First-principles data

rev-vdW-DF2 run on an adlayer of atomic P on Al/Cu-terminated η2-CuAl(001) (axes b < c < a), 1.23 nm² cell (remark: not checked against measurements; the surface itself rearranges; may be far too high, as forms that rebuild the surface were set aside) finished: average formation energy per adsorbate at a coverage of 10.6 nm⁻², relative to gas-phase PH3 and H2 = -0.58 eV, average formation energy per adsorbate at a coverage of 13.0 nm⁻², relative to gas-phase PH3 and H2 = -0.47 eV